formula; case; theory; remark; charge state with the lowest formation energy at every Fermi level in the Al₀.₂₅Ga₀.₇₅N gap [e]
near-interface Ga dangling bond (three N neighbours) with an extra H, SiO₂ on polar-face Al₀.₂₅Ga₀.₇₅N; 0.6 Å into the Al0.25Ga0.75N from interface 1, the metal face, (0001), of Al0.25Ga0.75N against SiO2; DFT-HSE06; "one site in one model; shallow levels aren't counted; a lower structure may be missing; a form with H as a separate proton is probably lower"; 0.00
near-interface Si dangling bond (3 × N back bonds) with OH added, Si₃N₄ on polar Al₀.₂₅Ga₀.₇₅N faces; 1.0 Å into the amorphous Si3N4 from interface 2, the N face, (000-1), of Al0.25Ga0.75N against Si3N4; HISS; "one site in one model; shallow levels aren't counted; a lower structure may be missing"; 0.00
Al₂O₃/Al₀.₂₅Ga₀.₇₅N(0001) with Ga_Al near the interface; 4.8 Å into the amorphous Al2O3 from interface 2, the N face, (000-1), of Al0.25Ga0.75N against Al2O3, at a site bonded to 5 O; DFT-HSE06; "one site in one model; shallow levels aren't counted"; 0.00